copper phosphide (CuP$_2$) (space group P2$_1$/c, #14), (001) surface, 13.9 Å film | DFT (PBE) | surface energy γ: 1.13 J m⁻²